Calculated properties

Q: What does PBEsol ΔSCF on r²SCAN geometries give for the (Ti_Al–Y_Al) defect complex in aluminium nitride (AlN) (charge +1, atom: N with 1 Ti at 1.88 Å, 2 Al at 1.89 Å and 1 Y at 2.20 Å, 1.9 Å from the defect) (remark: such values missed their lab check)?
A: The binding-energy shift of the N 1s photoemission peak from its position in the defect-free material is 0.46 eV.